Calculated properties

Formula & Space group & System & Theory & Closest scandium–phosphorus distance, charge state 0 [angstrom] & off-center displacement of Sc (charge state 0) [angstrom] \\
\hline
Al1 In1 P2 & P-4m2, tetragonal & Sc substitutional on Al (ScAl) & DFT-r2SCAN & 2.55 & 0.01 \\